First-principles data

With ωB97X-D3(BJ), we obtain for gaseous C2F3Cl⁺ (doublet, cation of: chlorotrifluoroethylene) a shortest carbon–fluorine bond length of 1.265 angstrom, a max. C-F bond distance of 1.284 angstrom, a r(C-C) of 1.415 angstrom and a bond length between C and Cl of 1.634 angstrom.
With ωB97X-D3(BJ), we obtain for gaseous (CF3CO)2O⁻ (doublet, anion of: trifluoroacetic anhydride) a shortest carbon–fluorine bond length of 1.349 angstrom, a max. C-F bond distance of 1.373 angstrom, a smallest carbon-carbon bond distance of 1.513 angstrom, a C-C bond length (max.) of 1.562 angstrom, a shortest carbon–oxygen bond length of 1.207 angstrom and a max. C-O bond distance of 1.564 angstrom.